First-principles data

When Ti6CrGa5 (Immm) is calculated with PBEsol (remark: without LO-TO splitting), the highest phonon wavenumber at q = 0 (without LO–TO splitting) is 303 cm^-1. We ran PBEsol on Nb2Ru (I4/mmm) (remark: without LO-TO splitting) and found that its highest phonon wavenumber at q = 0 (without LO–TO splitting) is 247 cm^-1.